| formula | space group | system | method | remark | result |
|---|---|---|---|---|---|
| Heusler Cu$_{2}$ScAl | - | averaged over orientations, single crystal with fully diffuse surfaces | r2SCAN + a Boltzmann size-effect model | not checked against measurements; its bulk resistivity comes from a calculation that missed its lab check | square-wire resistivity at 295 K (5 nm wide) 39.2 μΩ cm; square-wire resistivity at 295 K (10 nm wide) 26.1 μΩ cm; square-wire resistivity at 295 K (20 nm wide) 19.4 μΩ cm; square-wire resistivity at 295 K (50 nm wide) 15.6 μΩ cm |
| ScCu$_{2}$ | I4/mmm | (110) top surface, current along [1-10], single crystal with fully diffuse surfaces | r2SCAN + a Boltzmann size-effect model | not checked against measurements; its bulk resistivity comes from a calculation that missed its lab check | square-wire resistivity at 295 K (5 nm wide) 40.7 μΩ cm; square-wire resistivity at 295 K (10 nm wide) 26.0 μΩ cm; square-wire resistivity at 295 K (20 nm wide) 18.6 μΩ cm |